Computed values

According to SCAN+rVV10, In2O3 (C2/m) (at 10 GPa) has a m_e* of 0.17 m0. Measurements on In2O3 (Ia-3) at ambient pressure find an electron mass of 0.3 m_e (density-of-states). At the r2SCAN meta-GGA level, LiF5 (I41/amd) shows a m_e* of 0.53 m0. According to r²SCAN+rVV10, TiSr3GeO7 (I4mm) has a m_e* of 0.64 m0. At the HSE06+D3(BJ) level, C10H8Cl2F2N2Pt (P-1) (at 1 GPa) shows a m_e* of 2.50 m0.